Simulation summary

wurtzite-kesterite Ag2ZnSnS4, (101) slab; r²SCAN+rVV10; surface energy 0.56 J/m2
Li3LaAs2 (Pmn2_1, #31), (012) slab; DFT-r2SCAN; surface energy 0.70 J/m2
ZrC53 (F-43m, #216), (110) slab; DFT-r2SCAN; surface energy 2.59 J/m2
Cs8PdI6 (P4/mmm), (114) surface; r²SCAN+rVV10; surface energy 0.20 J/m2
Ta3VNi2 (Fmm2, #42), (010) slab; DFT-r2SCAN; surface energy 2.69 J/m2
Ag11Be2Al11Te24 (C2), (310) surface; DFT-r2SCAN; surface energy 0.35 J/m2
Al2S3 (R3m, #160), (11-26) slab; r²SCAN+rVV10; surface energy 0.69 J/m2
Pa3Pt (Pnma, #62), (010) slab; DFT-r2SCAN; surface energy 1.63 J/m2